Computed values

Compound & Symmetry & System & Theory & Longest Tl–neighbour distance in the first coordination sphere [Å] & (010) out-of-plane strain [%] \\
\hline
KTlAu2I4 & I222 & -2.4% biaxial strain in the (010) plane & HSE06 & 4.460 & 2.245 \\